Simulation summary

* Mo₃AlCN (#164): WC (remark: doubtful: it includes the strain energy of another functional's geometry) E_form -0.15 eV per atom
* In₂Ga₂N₃Sb (#160), at 8 GPa: SOGGA11 near-Fermi-level density of states (DOS, window half-width ≈ 0.2 eV) 0.165 states/eV per atom